compound & symmetry & system & theory & remark & result \\
\hline
orthorhombic Zr₈Fe₃Pt intermetallic & C222, #21 & under +3.6% shear between [001] and [010] & LDA & - & density of states within about 0.4 eV of the Fermi level 1.106 states/eV per atom \\
Ba3Fe2GeO9 & P-3m1 & - & PBEsol+SOC & doubtful & density of states within about 0.4 eV of the Fermi level 0.232 states/eV per atom \\
cubic PtSbS & P2₁3, #198 & - & WC & - & density of states within about 0.4 eV of the Fermi level 0.425 states/eV per atom \\
orthorhombic GdScCu₄ intermetallic & Pnnm, #58 & - & r2SCAN & - & density of states within about 0.4 eV of the Fermi level 0.618 states/eV per atom; spin polarisation near the Fermi level 3.01 %; largest spin moment on one atom 6.891 μB \\
Hf5NbAl2C4 & P3m1 & on the lattice of Ti5NbAl2C4 & LDA & - & density of states within about 0.4 eV of the Fermi level 0.286 states/eV per atom \\
tetragonal MnPt₉Au₂ intermetallic & P4/mmm, #123 & under biaxial strain of -0.75% in the (100) plane & r2SCAN & doubtful: the run may have ended in a false, metastable or unconverged electronic or spin state & density of states within about 0.4 eV of the Fermi level 0.982 states/eV per atom; spin polarisation near the Fermi level -0.63 %; largest spin moment on one atom 0.615 μB \\
tetragonal Ti₃W₂Rh intermetallic & I4/mmm, #139 & I4/mmm configuration, 56% heteroatomic pairs & OFR2 & - & density of states within about 0.4 eV of the Fermi level 0.900 states/eV per atom \\
monoclinic titanium tungsten oxide (TiWO₄) & C2/m, #12 & cell parameters taken from TiVO₄ & r2SCAN & - & density of states within about 0.4 eV of the Fermi level 0.391 states/eV per atom \\
Cu6MoO8 & Pm-3 & -3.6% uniaxial strain along [110] & r2SCAN & - & density of states within about 0.4 eV of the Fermi level 0.727 states/eV per atom; energy relative to the unstrained cell 1.395 meV/atom; uniaxial stress, positive in tension -1.153 GPa \\
tetragonal Pr₂Hf₂O₅S₂ & I4/mmm, #139 & - & PBEsol & - & density of states within about 0.4 eV of the Fermi level 1.019 states/eV per atom; spin polarisation near the Fermi level 99.88 %; largest spin moment on one atom 1.896 μB \\
monoclinic Mn₂Co₂Al₇ intermetallic & C2/m, #12 & under biaxial strain of +1% in the (001) plane & r2SCAN & - & density of states within about 0.4 eV of the Fermi level 0.383 states/eV per atom; spin polarisation near the Fermi level -24.12 %; largest spin moment on one atom 2.685 μB; energy relative to the unstrained cell 2.225 meV/atom; mean in-plane stress, positive in tension 2.636 GPa \\
tetragonal MoPt₂Cd intermetallic & P4/mmm, #123 & cell parameters taken from CrPt₂Cd & LDA & - & density of states within about 0.4 eV of the Fermi level 0.526 states/eV per atom \\
trigonal VPt₃Se₆Te₂ & P3m1, #156 & - & SOGGA & - & density of states within about 0.4 eV of the Fermi level 0.476 states/eV per atom; spin polarisation near the Fermi level 44.84 %; largest spin moment on one atom 1.688 μB \\
YZnSn & P63/mmc & - & HISS & - & density of states within about 0.4 eV of the Fermi level 0.131 states/eV per atom \\
Pt6AgAuZn4 & I4/mmm & - & HSE06 & - & density of states within about 0.4 eV of the Fermi level 0.235 states/eV per atom \\
monoclinic tantalum tungsten chromium nitride (Ta₂W₃CrN₆) & C2/m, #12 & - & LDA & - & density of states within about 0.4 eV of the Fermi level 0.420 states/eV per atom \\